Computed values

compound & case & theory & remark & standard Gibbs free energy change at 25 °C [kJ/mol] \\
\hline
aqueous conversion of [RuO2(C2H3O2)(OH)(H2O)] (trigonal bipyramidal, triplet, ligand bound by 1 carboxyl O) to [RuO2(C2H3O2)(OH)(H2O)] (trigonal bipyramidal, singlet, ligand bound by 1 carboxyl O) & ligand, in any protonation state: acetate & PBE0-D3(BJ)/SMD//B3LYP-D4 with no outer waters & not checked against measurements & 3.9 \\
the aqueous conversion of [Ti(C7H5O3)(OH)(H2O)3]²⁺ (distorted octahedral, singlet, ligand bound by 1 carboxyl O and 1 phenolic O, protonated at carboxyl O) to [TiO(C7H6O3)(H2O)4]²⁺ (octahedral, singlet, ligand bound by 1 carboxyl O, protonated at carboxyl O and phenolic O) & balanced by liquid water; ligand, in any protonation state: salicylate & PBE0-D3(BJ)/SMD//B3LYP-D4 with no outer waters & not checked against measurements & 27.2 \\
aqueous conversion of [Nb(C6H4O2)(C6H5O2)(OH)2(H2O)] (distorted octahedral, singlet, ligand bound by 3 phenolic O, protonated at phenolic O) to [Nb(C6H4O2)2(OH)(H2O)2] (pentagonal bipyramidal, singlet, ligand bound by 4 phenolic O) & balanced by liquid water; ligand, in any protonation state: catecholate & PBE0-D3(BJ)/SMD//B3LYP-D4 with no outer waters & not checked against measurements & 12.1 \\
aqueous conversion of [Co(C3H4N2)2(H2O)4]³⁺ (octahedral, singlet, ligand bound by 2 ring N, protonated at ring N ×2) to [Co(C3H4N2)2(H2O)4]³⁺ (octahedral, quintet, ligand bound by 2 ring N, protonated at ring N ×2) & ligand, in any protonation state: imidazole & LC-ωPBE-D3(BJ)/SMD//B3LYP-D4 with no outer waters & not checked against measurements & 54.6 \\
aqueous conversion of [Fe(NO3)(OH)(H2O)4] (octahedral, quintet, ligand bound by 1 O) to [Fe(NO3)(OH)(H2O)2] (trigonal bipyramidal, quintet, ligand bound by 2 O) & balanced by liquid water; ligand, in any protonation state: nitrate & r2SCAN-D4/SMD//B3LYP-D4 with no outer waters & not checked against measurements & 0.0 \\
aqueous conversion of [Ce(C2H3O2)2(H2O)6]²⁺ (bicapped square antiprismatic, singlet, ligand bound by 4 carboxyl O) to [Ce(C2H3O2)2(H2O)6]²⁺ (dodecahedral, singlet, ligand bound by 2 carboxyl O) & ligand, in any protonation state: acetate & LC-ωPBE-D3(BJ)/SMD//B3LYP-D4 with no outer waters & not checked against measurements & -2.5 \\
the aqueous conversion of [Ca(C2H5O7P2)(H2O)6]⁻ (distorted capped trigonal prismatic, singlet, ligand bound by 1 phosphoryl O, protonated at alcohol O and phosphoryl O) to [Ca(C2H5O7P2)(H2O)5]⁻ (pentagonal bipyramidal, singlet, ligand bound by 2 phosphoryl O, protonated at alcohol O and phosphoryl O) & balanced by liquid water; ligand, in any protonation state: 1-hydroxyethane-1,1-diphosphonate & PBE0-D3(BJ)/SMD//B3LYP-D4 with no outer waters & not checked against measurements & -3.7 \\
aqueous conversion of [MoO(C6H4O2)(C6H5O2)2] (distorted octahedral, singlet, ligand bound by 4 phenolic O and 1 phenolic OH, protonated at coordinated phenolic O and phenolic O) to [MoO2(C6H5O2)2(C6H6O2)] (octahedral, singlet, ligand bound by 2 phenolic O and 2 phenolic OH, protonated at coordinated phenolic O ×2 and phenolic O ×2) & balanced by liquid water; ligand, in any protonation state: catecholate & ωB97M-V/SMD//B3LYP-D4 with no outer waters & not checked against measurements & 8.7 \\
aqueous conversion of [Fe(C7H5O2)(H2O)5]²⁺ (octahedral, sextet, ligand bound by 1 carboxyl O) to [Fe(C7H6O2)(OH)(H2O)4]²⁺ (octahedral, sextet, ligand bound by 1 carboxyl O, protonated at carboxyl O) & balanced by liquid water; ligand, in any protonation state: benzoate & ωB97M-V/SMD//B3LYP-D4 with 12 explicit outer waters and a learned potential's vibrations & not checked against measurements; unsure by about 10 kJ/mol & 26.0 \\
aqueous conversion of [Ta(C6H10NO4)(OH)2(H2O)] (distorted pentagonal bipyramidal, singlet, ligand bound by 2 alcohol O, 1 amine N and 1 carboxyl O) to [Ta(C6H10NO4)(OH)2] (octahedral, singlet, ligand bound by 2 alcohol O, 1 amine N and 1 carboxyl O) & balanced by liquid water; ligand, in any protonation state: bicinate & LC-ωPBE-D3(BJ)/SMD//B3LYP-D4 with no outer waters & not checked against measurements & -20.0 \\
aqueous conversion of [Mn(H3SiO4)2(H2O)4] (octahedral, sextet, ligand bound by 2 O, protonated at O ×6) to [Mn(H3SiO4)2(H2O)3] (trigonal bipyramidal, sextet, ligand bound by 2 O, protonated at O ×6) & balanced by liquid water; ligand, in any protonation state: silicate & LC-ωPBE-D3(BJ)/SMD//B3LYP-D4 with no outer waters & not checked against measurements & -4.3 \\
aqueous conversion of [MoO(C2H3O2)(OH)2(H2O)2] (distorted octahedral, doublet, ligand bound by 1 carboxyl O) to [MoO(C2H4O2)(OH)3] (trigonal bipyramidal, doublet, ligand bound by 1 carboxyl O, protonated at carboxyl O) & balanced by liquid water; ligand, in any protonation state: acetate & PBE0-D3(BJ)/SMD//B3LYP-D4 with no outer waters & not checked against measurements & -7.6 \\
aqueous conversion of [Co(NH2OH)3(H2O)3]²⁺ (octahedral, quartet, ligand bound by 1 O on N and 2 amine N, protonated at O on N ×2 and amine N) to [Co(NH2OH)3(H2O)3]²⁺ (octahedral, quartet, ligand bound by 2 O on N and 1 amine N, protonated at O on N and amine N ×2) & ligand, in any protonation state: hydroxylamine & LC-ωPBE-D3(BJ)/SMD//B3LYP-D4 with no outer waters & not checked against measurements & 8.0 \\
aqueous conversion of [Mn(NO3)2(H2O)4] (pentagonal bipyramidal, sextet, ligand bound by 3 O) to [Mn(NO3)2(H2O)2] (octahedral, sextet, ligand bound by 4 O) & balanced by liquid water; ligand, in any protonation state: nitrate & r2SCAN-D4/SMD//B3LYP-D4 with no outer waters & not checked against measurements & 11.0 \\
aqueous conversion of [Y(HSO4)(H2O)8]²⁺ (tricapped trigonal prismatic, singlet, ligand bound by 1 sulfuryl O, protonated at sulfuryl O) to [Y(HSO4)(H2O)7]²⁺ (dodecahedral, singlet, ligand bound by 1 sulfuryl O, protonated at sulfuryl O) & balanced by liquid water; ligand, in any protonation state: sulfate & ωB97M-V/SMD//B3LYP-D4 with 12 explicit outer waters and a learned potential's vibrations & not checked against measurements; unsure by about 10 kJ/mol & 0.0 \\
aqueous conversion of [Fe(C10H13N2O8)(H2O)] (distorted octahedral, sextet, ligand bound by 2 amine N and 3 carboxyl O, protonated at carboxyl O) to [Fe(C10H13N2O8)(H2O)] (pentagonal bipyramidal, sextet, ligand bound by 2 amine N and 4 carboxyl O, protonated at carboxyl O) & ligand, in any protonation state: ethylenediaminetetraacetate & LC-ωPBE-D3(BJ)/SMD//B3LYP-D4 with no outer waters & not checked against measurements & -4.8 \\
aqueous conversion of [Bi(H3SiO4)(OH)(H2O)5]⁺ (distorted pentagonal bipyramidal, singlet, ligand bound by 1 O, protonated at O ×3) to [Bi(H3SiO4)(OH)(H2O)4]⁺ (pentagonal pyramidal, singlet, ligand bound by 1 O, protonated at O ×3) & balanced by liquid water; ligand, in any protonation state: silicate & ωB97M-V/SMD//B3LYP-D4 with no outer waters & not checked against measurements & -12.7 \\
aqueous conversion of [Au(C3H3O4)(H2O)3]²⁺ (square planar, singlet, ligand bound by 1 carboxyl O, protonated at carboxyl O) to [Au(C3H4O4)(OH)(H2O)]²⁺ (square planar, singlet, ligand bound by 2 carboxyl O, protonated at carboxyl O ×2) & balanced by liquid water; ligand, in any protonation state: malonate & r2SCAN-D4/SMD//B3LYP-D4 with no outer waters & not checked against measurements & 10.1 \\
aqueous conversion of [Ge(H2PO4)(H2O)3]⁺ (seesaw, singlet, ligand bound by 1 phosphoryl O, protonated at phosphoryl O ×2) to [Ge(H2PO4)(H2O)2]⁺ (trigonal pyramidal, singlet, ligand bound by 1 phosphoryl O, protonated at phosphoryl O ×2) & balanced by liquid water; ligand, in any protonation state: phosphate & LC-ωPBE-D3(BJ)/SMD//B3LYP-D4 with no outer waters & not checked against measurements & 7.7 \\
aqueous conversion of [Ca(C6H5O2)(H2O)5]⁺ (pentagonal bipyramidal, singlet, ligand bound by 1 phenolic O and 1 phenolic OH, protonated at coordinated phenolic O) to [Ca(C6H5O2)(H2O)4]⁺ (octahedral, singlet, ligand bound by 1 phenolic O and 1 phenolic OH, protonated at coordinated phenolic O) & balanced by liquid water; ligand, in any protonation state: catecholate & PBE0-D3(BJ)/SMD//B3LYP-D4 with no outer waters & not checked against measurements & 4.3 \\
aqueous conversion of [CeO(C2H5NO2)(H2O)5]²⁺ (pentagonal bipyramidal, singlet, ligand bound by 1 carboxyl O, protonated at amine N) to [Ce(C2H5NO2)(OH)2(H2O)4]²⁺ (dodecahedral, singlet, ligand bound by 2 carboxyl O, protonated at amine N) & balanced by liquid water; ligand, in any protonation state: glycinate & LC-ωPBE-D3(BJ)/SMD//B3LYP-D4 with no outer waters & not checked against measurements & 29.5 \\
aqueous conversion of [Cd(C4H4O6)(H2O)5] (capped trigonal prismatic, singlet, ligand bound by 1 alcohol OH and 1 carboxyl O, protonated at alcohol O and coordinated alcohol O) to [Cd(C4H4O6)(H2O)4] (octahedral, singlet, ligand bound by 2 carboxyl O, protonated at alcohol O ×2) & balanced by liquid water; ligand, in any protonation state: L-tartrate & ωB97M-V/SMD//B3LYP-D4 with no outer waters & not checked against measurements & -11.5 \\
aqueous conversion of [Sc(C2H7O7P2)(H2O)6]²⁺ (square antiprismatic, singlet, ligand bound by 2 phosphoryl O, protonated at alcohol O and phosphoryl O ×3) to [Sc(C2H7O7P2)(H2O)5]²⁺ (capped octahedral, singlet, ligand bound by 2 phosphoryl O, protonated at alcohol O and phosphoryl O ×3) & balanced by liquid water; ligand, in any protonation state: 1-hydroxyethane-1,1-diphosphonate & ωB97M-V/SMD//B3LYP-D4 with 12 explicit outer waters and a learned potential's vibrations & not checked against measurements; unsure by about 10 kJ/mol & 19.0 \\
aqueous conversion of [Sc(H3SiO4)(OH)(H2O)4]⁺ (octahedral, singlet, ligand bound by 1 O, protonated at O ×3) to [Sc(H3SiO4)(OH)(H2O)6]⁺ (dodecahedral, singlet, ligand bound by 1 O, protonated at O ×3) & balanced by liquid water; ligand, in any protonation state: silicate & ωB97M-V/SMD//B3LYP-D4 with no outer waters & not checked against measurements; a structure keeps a stray imaginary mode & 40.1 \\